Computed values

At the r²SCAN on HSE06 geometries level, a tellurium-for-oxygen substitution (Te_O) in monoclinic hafnium oxide (charge state -1, total spin 1/2, O site with CN = 3 (avg. O–Hf 2.08 Å), point group ≈ C1) shows a total spin-up minus spin-down population of the Hf atoms of 0.68 electrons, a total spin-up minus spin-down population of the O atoms of 0.31 electrons and a total spin-up minus spin-down population of the Te atoms of 0.01 electrons.